Simulation summary

Task: estimate the HSE result for Cu2ZnSiS2Se2 (space group Fmm2) (-1% biaxial strain in the (001) plane).
Answer: longest distance from Zn to its first shell of neighbours 2.453 Å and strain normal to the (001) plane 1.152 %

Q: What does r²SCAN give for Mg3BN3 (space group P4/mmm) (+0.8% biaxial strain in the (001) plane)?
A: The energy relative to the unstrained cell is 1.090 meV/atom and the mean in-plane stress, positive in tension is 2.272 GPa.

Task: estimate the HSEsol result for LaIrCu (space group Imma, No. 74).
Answer: density of states within about 0.2 eV of the Fermi level 0.285 states/eV per atom

Task: estimate the HSE result for Au<sub>2</sub>CuAl (space group P4/mmm, No. 123) (cell parameters taken from Pt<sub>2</sub>CuAl).
Answer: computed band gap 0.0 eV

Task: estimate the r²SCAN result for Mg<sub>2</sub>CdS<sub>3</sub> (space group Cc, No. 9) (cell parameters taken from Mg<sub>2</sub>ZnS<sub>3</sub>).
Answer: lowest optical phonon at the zone centre (negative if imaginary) 43.36 cm⁻¹, mean electronic relative permittivity 4.283 and long-wavelength refractive index (mean over directions) 2.070

Task: estimate the LDA (VWN) result for Ti2InSb3 (space group P-4m2).
Answer: computed band gap 0.0 eV

Q: What does HSE give for Mo<sub>2</sub>Ru<sub>3</sub>Ag<sub>3</sub> (space group Amm2, No. 38)?
A: The computed band gap is 0.0 eV.

Task: estimate the GGA-PBEsol result for Pb2GeSiO8 (space group C2/m) (remark: without LO-TO splitting).
Answer: top optical phonon 729 cm-1

Task: estimate the DD-PBE0 result for MgScAlO4 (space group R3m).
Answer: computed band gap 7.0 eV

Task: estimate the PET-OMAD-S (machine-learned potential) result for Hg<sub>4</sub>Zn<sub>2</sub>S<sub>3</sub>Se<sub>3</sub> (space group P3m1, No. 156).
Answer: energy of formation -0.3 eV/atom

Q: What does GGA-PBEsol give for Rb2Ra2S2O (space group Cm)?
A: The transverse speed of sound in a polycrystal is 1.359 km/s and the elastic Debye temperature is 134.8 K.

Task: estimate the GGA-PBEsol result for AuLaO2 (space group R-3m).
Answer: elastic constant C33 207.5 GPa, elastic constant C44 4.91 GPa and Poisson's ratio (Hill average) 0.412

Q: What does GGA-PBEsol give for SrAu<sub>2</sub>In (space group R-3m, No. 166)?
A: The elastic Debye temperature is 173.4 K.

Q: What does GGA-PBEsol give for KRbAgRhF<sub>6</sub> (space group F-43m, No. 216) (remark: doubtful: the cell and its end members may not have kept one structure)?
A: The energy of mixing from Rb2AgRhF6 and K2AgRhF6 in the Fm-3m structure is 0.402 meV/atom.

Task: estimate the r²SCAN result for cubic InN (under uniaxial strain of +1% in the [110] direction).
Answer: energy relative to the unstrained cell 0.665 meV/atom and uniaxial stress, positive in tension 1.460 GPa

Q: What does HSE give for ZnCd<sub>2</sub>HgS<sub>3</sub>Se (space group Pm, No. 6)?
A: The energy of formation is -0.7 eV/atom.